DFT results

Q: What does r2SCAN+rVV10 give for HfO2 (polar orthorhombic Pca2₁) doped with Nd on 6.25% of the cation sublattice and charge-balanced by vacancies on 1.56% of O sites (+2% biaxial strain relative to the polar phase's (111) plane, lowest-energy orientation for this phase, one Hf30Nd2O63 SQS cell)?
A: The effective coordination number of Nd is 6.5, the mean bond length around Nd is 2.363 Å, the effective coordination number of Hf is 6.5, the mean bond length around Hf is 2.137 Å, the effective coordination number of O is 3.3 and the mean bond length around O is 2.144 Å.

Q: What does r2SCAN+rVV10 give for rutile-structured TiO2 with 1 neodymium substituted for titanium and 1 interstitially incorporated hydrogen per 16 formula units (stress-free P1 structure, lowest-energy arrangement identified) (remark: not checked against measurements; the rutile cell is partly reconstructed; the rutile cell can't hold a distortion that may lower it)?
A: The effective coordination number of Nd is 6.1, the maximum Nd displacement from the ideal position is 0.41 Å, the maximum O displacement from the ideal position is 0.53 Å, the mean bond distance around H is 0.984 Å, the shortest H–X bond (X = any bonded atom) is 0.984 Å and the effective coordination number of H is 1.